crystal & space group & theory & formation energy [eV/atom] \\
\hline
Sr2Rh3PtGa4 & P-4m2 & DFT (r2SCAN) & -0.78 \\